Computed values

1. Ba(SCN)Cl (P21/m): DFT (r2SCAN) bulk modulus K 30 GPa
2. Au2AsP2 (C2/m): DFT (r2SCAN) bulk modulus K 89 GPa
3. niobium rhenium silicide (NbReSi) (Ima2): DFT (r2SCAN) bulk modulus K 259 GPa
4. mercury antimonide (HgSb2) (P-3m1): r2SCAN+rVV10 bulk modulus K 34 GPa
5. Bi2CdO4 (I41/amd): DFT (r2SCAN) bulk modulus K 34 GPa
6. tantalum iron phosphide (Ta4FeP) (P4/mcc): DFT (r2SCAN) bulk modulus K 230 GPa
7. copper scandium aluminum fluoride (CuSc8Al7F48) (P-1): DFT (r2SCAN) bulk modulus K 25 GPa
8. Ti-Zn-In compound Ti2Zn2In (Cmmm): DFT (r2SCAN) bulk modulus K 99 GPa
9. gadolinium cobalt silicide (GdCoSi) (Pnma): DFT (r2SCAN) bulk modulus K 94 GPa
10. NaCl-type neodymium monobismuthide: DFT (r2SCAN) bulk modulus K 55 GPa
11. KZn(CO3)F (P-6c2): r2SCAN+rVV10 bulk modulus K 66 GPa
12. calcium hafnium antimonide (CaHfSb2) (R-3m): r2SCAN+rVV10 bulk modulus K 62 GPa
13. Fe-Co-Al compound Fe3CoAl4 (P4/mmm): DFT (r2SCAN) bulk modulus K 145 GPa
14. silver magnesium selenide (AgMg3Se4) (Pm-3m): r2SCAN+rVV10 bulk modulus K 72 GPa
15. chromium zirconium oxide (CrZr15O32) (P1): DFT (r2SCAN) bulk modulus K 224 GPa
16. Fe-Ir compound Fe3Ir13 (Im-3m): DFT (r2SCAN) bulk modulus K 321 GPa